Computed values

According to DFT (r2SCAN), a neutral Mn antisite on the Ni site in calcium manganese nickel oxide (Ca3MnNiO6) [R-3c, rhombohedral] (44-atom cell) (remark: not the ground state) has a computed largest E_g near the Fermi energy of 1.172 eV and a computed E_gap (HOMO-LUMO) of 1.172 eV.

According to rVV10, zirconium vanadium tin selenide (ZrVSnSe6) [Cm, monoclinic] has an atomic volume of 24.8 Å^3/atom.

At the hybrid DFT (HSE06) level, N at the O position in MgHOF [Pnma, orthorhombic] (1 in 8) shows a substitutional energy of 5.39 eV.

At the TPSS level, barium ruthenium oxide (BaRu2O6) [P-31m, trigonal] (remark: doubtful: the average over energy may be far from the value at the Fermi level itself, and can even change the other way) shows a density of states N(E) averaged over approximately E_F ± 0.4 eV of 0.584 states/eV per atom.

At the PET-MAD-S 1.6+D3(BJ) (machine-learned potential) level, the (10-10) surface plane of Sr2NH [R-3m, rhombohedral] (6.5 Å film) shows a specific surface energy of 1.25 J/m^2.

According to rMS-RPBEl, Ge at the Si position (site 4 of 4) in niobium iridium palladium silicide (Nb4IrPd3Si4) [Pm, monoclinic] (1 in 8) has a density of states N(E) averaged over approximately E_F ± 0.4 eV of 0.518 states/eV per atom.

According to DFT (r2SCAN), the (10-11) surface plane of lanthanum aluminum selenide (La2Al2Se) [R-3m, rhombohedral] (14.9 Å film) has an average nearest-neighbor distance of 2.871 Å, a geometric slab thickness excluding atomic radii of 13.79 Å and a shortest interatomic contact of 2.551 Å.

At the DFT (r2SCAN) level, PbSnFeLiO6 [R3, rhombohedral] (remark: doubtful: the run may have ended in a false, metastable or unconverged electronic or spin state) shows a density of states N(E) averaged over approximately E_F ± 0.4 eV of 0.229 states/eV per atom, a DOS spin polarization near E_F of -44.43 % and a maximum local spin moment of 1.537 Bohr magnetons.

According to DFT (r2SCAN), Mo3Ta3C4N2 [P2, monoclinic] has a transverse elastic wave velocity in the polycrystal of 4.375 km/s and a θ_D^el of 655.1 K.

At the hybrid DFT (HSE06) level, scandium cobalt sulfide (Sc7Co2S2) [Imm2, orthorhombic] shows a computed VBM–CBM gap of 0.00 eV.

At the HSE03 level, the (010) surface plane of GeSi5 [P21/m, monoclinic] (5.8 Å film, hydrogen-capped) shows an E_vac − E_VBM of 5.13 eV.

According to DFT (LDA), Bi2PbCaAs2O12 [C2, monoclinic] (remark: doubtful: it includes the strain energy of another functional's geometry) has a formation energy referenced to the P312 phases of CaBiAsO6 and PbBiAsO6 of 6.152 meV per atom.

According to hybrid DFT (HSE06), Ta at the Ti position in titanium iridium silicide (Ti4Ir7Si6) [Im-3m, cubic] (1 in 8) (remark: doubtful: it includes the strain energy of another functional's geometry) has a substitutional energy of 1.54 eV.

At the r2SCAN+D4 level, the (100) surface plane of sodium gold oxide (NaAuO2) [Cmcm, orthorhombic] (9.0 Å film) shows a specific surface energy of 0.38 J/m^2.

At the DFT (PBEsol) level, Ru at the Ti position (site 2 of 2) in gamma-Ti3O5 (1 in 12) (remark: doubtful) shows a substitutional energy of 4.87 eV.

At the EV93 level, the (11-20) surface plane of Pb2MgS2Se [P3m1, trigonal] (6.1 Å film) shows an E_vac − E_VBM of 4.26 eV.

According to DFT (r2SCAN), a substitutional Re dopant (site 2 of 2) in 4H-Ge (1 in 32) (remark: doubtful: the moment doesn't fit the electron count, so bands are partly filled on this k-mesh) has a M_tot per cell of 0.863 Bohr magnetons and a maximum local spin moment of 0.649 Bohr magnetons.

According to HSE06+D3(BJ), Al at the Ti position in Sn3TiS2Se6 [P3m1, trigonal] (1 in 4) has a computed largest E_g near the Fermi energy of 0.650 eV and a computed E_gap (HOMO-LUMO) of 0.000 eV.

According to sX-LDA, the (110) surface plane of magnesium cadmium telluride (MgCd2Te3) [Cmc21, orthorhombic] (13.5 Å film) has a computed minimum direct energy gap of 2.152 eV.

At the DFT (r2SCAN) level, Nb at the Hf position in Hf-Pd-Al compound HfPd4Al3 [R-3m, rhombohedral] (1 in 4) shows a density of states N(E) averaged over approximately E_F ± 0.4 eV of 0.462 states/eV per atom.

According to optPBE-vdW, the (110) surface plane of Mn-Au-Ga compound MnAu2Ga [Fm-3m, cubic] (4.5 Å film) (remark: doubtful: it includes the strain energy of another functional's geometry) has a specific surface energy of 0.78 J/m^2.

At the DFT (PBEsol) level, the (010) surface plane of magnesium tantalum nitride (Mg2TaN3) [C2/m, monoclinic] (4.6 Å film) shows a work function Φ of 4.74 eV.

At the hybrid DFT (HSE06) level, magnesium cadmium zinc oxide (MgCdZn2O4) [Cmmm, orthorhombic] shows a computed largest E_g near the Fermi energy of 2.602 eV and a computed E_gap (HOMO-LUMO) of 2.602 eV.

According to r2SCAN+rVV10, a neutral Fe vacancy (11-fold site) in iron nickel boride (FeNiB) [Pmma, orthorhombic] (36-atom cell) has a density of states N(E) averaged over approximately E_F ± 0.4 eV of 0.587 states/eV per atom, a DOS spin polarization near E_F of -51.74 %, a M_tot per cell of 30.93 Bohr magnetons and a maximum local spin moment of 2.848 Bohr magnetons.

According to DFT (r2SCAN), Se at the As position (site 1 of 2) in Ga4PAs2Sb [Pm, monoclinic] (1 in 8) has a computed largest E_g near the Fermi energy of 0.246 eV and a computed E_gap (HOMO-LUMO) of 0.000 eV.

At the HSE06+D3(BJ) level, a neutral Te vacancy (site 1 of 12) in InBiSb6Te12 [P1, triclinic] (40-atom cell) shows a computed largest E_g near the Fermi energy of 0.401 eV and a computed E_gap (HOMO-LUMO) of 0.401 eV.

According to r2SCAN+rVV10, N at the S position in CdNa2STe [P3m1, trigonal] (16.7% N) has a M_tot per cell of 1 Bohr magnetons and a maximum local spin moment of 0.794 Bohr magnetons.

According to ωB97X, pyrochlore Sn2Lu2O7 has a computed largest E_g near the Fermi energy of 9.563 eV and a computed E_gap (HOMO-LUMO) of 9.563 eV.

According to BLYP, a neutral Sn vacancy in Hf-Rh-Sn compound Hf6RhSn2 [P-62m, hexagonal] (27-atom cell, from the pure elements) (remark: doubtful: it includes the strain energy of another functional's geometry) has an energy of formation of 1.94 eV.

At the hybrid DFT (HSE06) level, Pb at the Li position in lithium niobium oxide (LiNb3O8) [Cm, monoclinic] (1 in 4) (remark: doubtful: it includes the strain energy of another functional's geometry) shows a substitutional energy of 3.65 eV.

At the DFT (PBEsol) level, the (100) surface plane of barium silver vanadium telluride (BaAgVTe3) [P21/m, monoclinic] (7.8 Å film) shows a work function Φ of 4.11 eV.

At the DFT (r2SCAN) level, an atomically thin sheet of Ta2BSe2 shows a work function Φ of 5.28 eV.